Calculated properties

## PdGa [P213]
HSEsol results
average DOS within approximately ±0.2 eV of the Fermi level: 0.226 states/eV per atom

## orthorhombic NiMoO4 (nickel molybdate) [Cmcm]
PBEsol results
V/N: 12.3 A^3/atom

## Cs6Na2Pb7Sb [Cm], middle pair
HSE06 results
theoretical largest energy gap near the Fermi level: 0.498 eV
theoretical energy of the lowest unoccupied state relative to the highest occupied state: 0.498 eV

## rhombohedral Zn4SiGe3O12 [R3]
PBEsol results
V/N: 9.3 A^3/atom

## Ti2Pt9Zn [P4/mmm], neutral Pt vacancy (site 1 of 4), 24-atom cell
PBEsol results
average DOS within approximately ±0.4 eV of the Fermi level: 0.543 states/eV per atom

## monoclinic NbSe2Br2 [C2/m]
r2SCAN+D3(BJ) results
heat of formation: -1.01 eV/atom

## SrB2S4 [Cc], N substituting for S (site 2 of 4), 1 in 24
MVS results
cell spin magnetic moment: 1.011 μ_B
maximum local spin moment: 0.503 μ_B

## ScVO4 [Cmcm], Ti substituting for V, 1 in 6
r2SCAN results
cell length a: 5.687 Å
lattice parameter b: 8.450 Å
unit-cell edge length c: 6.528 Å
average nearest-neighbor distance at the 4-coordinate dopant site: 1.813 Å
ΔV_atom/V_atom: 0.467 %